Simulation summary

1. In3AlP3Sb in R3m: r²SCAN volume 27 Å³ per atom
2. GaAlB2N4 in Amm2, +0.8% biaxial strain in the (001) plane: PET-OMAD-S (machine-learned potential) energy relative to the unstrained cell 1.493 meV/atom, mean in-plane stress, positive in tension 3.604 GPa
3. IrPtNiAl3 in P4mm: GGA-PBEsol lowest optical phonon at the zone centre (negative if imaginary) 74.27 cm⁻¹
4. IrRh3P4S4 in R3: PBEsol+DMFT largest lasting moment of a d shell in the paramagnet 0.000 μB, largest instantaneous moment of a d shell 1.172 μB
5. ordered W0.75Mo0.25C in Cmm2: r²SCAN volume 10 Å³ per atom
6. In5N4P in R3m, uniaxial [0001] strain of -0.75%: GGA-PBEsol density of states within about 0.2 eV of the Fermi level 0.064 states/eV per atom, energy relative to the unstrained cell 0.549 meV/atom, uniaxial stress, positive in tension -1.308 GPa
7. HfRuI6 in P-31m, +0.75% biaxial strain parallel to (0001): HLE16 calculated smallest direct gap 1.294 eV
8. TiSi3O8 in Cmmm: r²SCAN bulk modulus 288 GPa
9. Nb3Au in P4/mmm: DFT-LDA density of states within about 0.2 eV of the Fermi level 0.900 states/eV per atom, mean Fermi velocity 3.794 10⁵ m/s
10. Ge3Te in P4/mmm: MS0 (remark: doubtful) density of states within about 0.2 eV of the Fermi level 0.464 states/eV per atom, mean Fermi velocity 8.364 10⁵ m/s
11. MgYIr4 in F-43m: HSE energy of formation -0.6 eV per atom
12. CaYIr4 in F-43m, +3% biaxial strain in the (001) plane, other dimensions held: HISS (remark: doubtful: this method may have relaxed the cell to another structure than the given one) lowest optical phonon at the zone centre (negative if imaginary) 47.38 cm⁻¹
13. Ru5Ga in Cmmm, using the Fe5Ga cell parameters: GGA-PBEsol (remark: without LO-TO splitting) top optical phonon 409 cm⁻¹
14. B7N6P in R3m: HSE density of states within about 0.4 eV of the Fermi level 0.043 states/eV per atom
15. Ni3In in P63/mmc, +4.5% biaxial strain in the (11-20) plane: HSE density of states within about 0.2 eV of the Fermi level 0.262 states/eV per atom, spin polarisation near the Fermi level -11.55 %, largest spin moment on one atom 0.802 μB
16. RuPt2 in P-3m1: BEEF-vdW density of states within about 0.2 eV of the Fermi level 1.407 states/eV per atom, mean Fermi velocity 3.845 10⁵ m/s, Drude plasma energy (mean over directions) 7.019 eV, Drude plasma energy (in the basal plane) 7.423 eV, Drude plasma energy (along c) 6.133 eV, resistivity times mean free path, ρλ (mean over directions) 5.139 10⁻¹⁶ Ω m²